DFT results

crystal, symmetry, system, theory, remark, result
amorphous Al2SiO5, -, "one H2 molecule, at one cell's lowest site, centred 2.56 Å from the nearest atom of the undisturbed glass, closest contact H to O 2.24 Å", r²SCAN on r²SCAN+rVV10 geometries, not checked against measurements; a learned potential made the glass, E(host + dissolved gas) − E(host) − E(free gas) 0.04 eV
tetragonal (P42/nmc) ZrO2 with Nd on 12.5% of the cation sites and compensating vacancies on 3.12% of the O sites, -, "stress-free, one quasi-random Zr28Nd4O62 cell", r²SCAN+rVV10, this method missed its lab check, "tr(ε^S)/3 (static, relative) 34.7; lowest eigenvalue of the clamped static dielectric tensor 25.1; middle principal static relative permittivity at fixed strain 35.0; ε_max^S (static, largest principal value) 44.1"
β-Si₃N₄(0001) slab carrying 6.0 OH and 6.0 NH surface groups per nm², -, "(ethylcyclopentadienyl)(pyrrolyl)ruthenium adsorbed, 1.50 nm² cell", rev-vdW-DF2//r²SCAN+rVV10, not checked against measurements; the slab has a lower form, molecular adsorption energy (negative if bound) -0.98 eV
non-crystalline SiO₂ with 4.1 surface OH groups per square nanometer, -, "reaction O-[C4H12NSi]* + HfI4 → O-HfI3* + [C4H12NSi]I at a full inhibitor layer of bis(dimethylamino)dimethylsilane (bound by SiMe2(NMe2)2 + H* → SiC4H12N* + C2H7N; 2.1 per nm²), less one molecule per cell,, 1.45 nm² cell", optB88-vdW//r²SCAN+rVV10, not checked against measurements; one patch of a glass that a learned potential made; the reference layer relaxed to a lower form; the slab has a lower form, TS energy relative to separated reactants 0.73 eV; Ea from the adsorbed state 1.53 eV; reaction energy from the separated reactants to the adsorbed products -0.45 eV; energy of the separated products relative to the separated reactants 0.40 eV
the aqueous cleavage of the Si-Si bond of SiH(OH)-SiH2 in the ring SiH(OH)(SiH2)4 (a cluster model of amorphous silicon) by HF, -, "3 further explicit waters, etchant at 1 mol/L, associative path", r²SCAN-D4/SMD//B3LYP-D4, this method missed its lab check, Gibbs free energy of activation ΔG‡ at 25 °C for the greatest climb from the reactants or any previously reached minimum 69.9 kJ/mol; log10 of the Eyring rate constant per bond (s⁻¹) at 25 °C and 1 M etchant 0.6
a-HfO₂ with 6.7 F/nm², -, "butanethiol adsorbed, 1.19 nm² cell", r²SCAN+rVV10, not checked against measurements; includes a rearrangement of the surface; one patch of a glass that a learned potential made; the slab has a lower form, molecular adsorption energy (negative if bound) -1.41 eV
SiCl₃CH₃(ads) → SiCl₂CH₃(ads) + Cl(ads) on Si-terminated PtSi(011) (axes b < a < c), -, -, optB88-vdW//rev-vdW-DF2, not checked against measurements, "reaction energy E_rxn, non-interacting separate adsorbates -1.34 eV"
clean Si(001)-2×1, -, "reaction BH3(g) → BH2* + H* (dissociative adsorption) at neighbouring atoms of two dimers in one row (bare Si and bare Si), 2.36 nm² cell", RPBE//r²SCAN+rVV10, not checked against measurements, "binding energy before reaction (negative if bound) -1.64 eV; energy of reaction from isolated reactants to product, at the best site identified -1.91 eV"
interstitial H in amorphous In-Zn-O with an In/Zn atomic ratio of 1/2, -, 156-atom sample no. 6, r²SCAN + transition-state theory, "a learned potential made the glass; the activation energy is too high, to judge by measurements", "common logarithm of the defect's diffusion coefficient in cm² s⁻¹, charge state +1, 100 °C -16.5; common logarithm of the defect's diffusion coefficient in cm² s⁻¹, charge state +1, 200 °C -13.2; common logarithm of the defect's diffusion coefficient in cm² s⁻¹, charge state +1, 300 °C -11.0; common logarithm of the defect's diffusion coefficient in cm² s⁻¹, charge state +1, 400 °C -9.4"
the reaction Nb(CH3)3Cl2(g) + 3 SiH3N(CH3)2(g) → NbSi2(s) + 3 CH3NCH2(g) + SiCl2(g) + 9/2 H2(g) + 3 CH4(g), -, -, RPBE//rev-vdW-DF2, "this method missed its lab check, putting depositions too far uphill", "electronic energy of reaction 0.43 eV; reaction free energy ΔG(T = 200 °C, pi = 1 bar for each gas) -4.31 eV; reaction free energy ΔG(T = 300 °C, pi = 1 bar for each gas) -5.19 eV; reaction free energy ΔG(T = 400 °C, pi = 1 bar for each gas) -6.06 eV"
P + Pd system (two neutral atoms in free space), -, lowest electronic state found, scalar-relativistic r²SCAN, -, ε_HOMO(R = 0.25 Å) -7.23 eV; ε_HOMO(R = 0.3 Å) -6.09 eV; ε_HOMO(R = 0.35 Å) -6.55 eV; ε_HOMO(R = 0.4 Å) -6.29 eV; ε_HOMO(R = 0.45 Å) -6.23 eV; ε_HOMO(R = 0.5 Å) -6.44 eV
gaseous CrOBr2, -, name: dibromooxochromium, ωB97M-V//ωB97X-D3(BJ), -, change in anion energy upon geometry optimization from the neutral structure -0.42 eV
"amorphous multicomponent oxide with In, Ga and Zn cations in a mole ratio of 1:3:2", -, "O atom (bonded to 1 In, 2 Ga and 1 Zn; to 1 In and 2 Ga without the defect; 3.83 Å from the defect) at an O vacancy (charge +2; the missing O was bonded to 1 In, 1 Ga and 1 Zn; nearest metals In at 2.4 Å, Zn at 2.4 Å, Ga at 3.2 Å, Ga at 3.3 Å and In at 3.4 Å)", LAK on r²SCAN geometries, such values missed their lab check; a learned potential made the glass; includes a lasting rearrangement of the glass, ¹⁷O quadrupole coupling C_Q (eQV_zz/h) -3.65 MHz
4H-silicon carbide, No. 186, "substitutional K impurity at the C site, on the 2b site with 4 Si neighbours at a mean 1.88 Å", r²SCAN with HSE06 band edges, a lower state may be missing, maximum stable charge state 5 e
CuAl2, I4/mcm, "(112) surface, outer planes as cut: Al2Cu2/Al/Al/Al2Cu2 at depths of 0.0/0.7/1.4/2.1 Å, axes: 6.0 × 6.0 × 4.9 Å", r²SCAN+rVV10//rev-vdW-DF2, not checked against measurements, vacuum work function 4.64 eV
"Ir(111), with a quarter layer of O in fcc hollows (2×2)", -, "surface Ir atom (bonded to 9 Ir, and to I of the adsorbate; 1.2 Å below the adsorbate-free surface's top heavy atom) beside intact adsorbed SiH2I2, coverage 0.98 per nm²", RPBE ΔSCF on r²SCAN+rVV10 geometries, "its lab check passed, but had no case like this; at best metastable, as a reacted form is lower", binding energy Eb of the iridium 4f7/2 level with respect to the Fermi energy after calibration to one experimental line 60.41 eV; Ir 4f7/2 CLS relative to the substrate component -0.40 eV